HISS gives a Se vacancy with added 2 H near the interface of amorphous Al2O3 on monolayer WSe2 (distance to interface 1 = 1.6 Å, in 1L-WSe₂) (remark: one site in one model; one charge is only metastable; includes a wider rearrangement of the stack; the same calculation in HSE06 missed its lab check) a Fermi level at the -2/-3 charge-state crossover, relative to the monolayer WSe₂ VBM of 2.16 eV.